Calculated properties

We ran SevenNet-0 (machine-learned potential) on Sc6Sn2N [P-3m1] and found that its softest optical mode frequency at q = 0 (negative if unstable) is 60.52 cm⁻¹. When ordered CuAl0.5In0.5O2 [R-3m] is calculated with r2SCAN+D3(BJ)-ATM, the softest optical mode frequency at q = 0 (negative if unstable) is 28.40 cm⁻¹, the orientationally averaged electronic relative permittivity ε_r,∞ is 5.098 and the n_avg (long-wavelength limit, mean over directions) is 2.258. We ran PBEsol on MgZnLa2Al2 [Immm] and found that its softest optical mode frequency at q = 0 (negative if unstable) is 73.52 cm⁻¹. When NaBaCdAs [P4/nmm] is calculated with PBEsol, the softest optical mode frequency at q = 0 (negative if unstable) is 30.67 cm⁻¹.